Computed values

cubic Pd (Fm-3m), oxygen interstitial (O_i), ground-state configuration, O adjacent to 4 Pd | r2SCAN (remark: run without spin, though r2SCAN would give the crystal moments) | Bader charge on O: -0.74 e | volume of the O atom's Bader basin: 7.8 Å³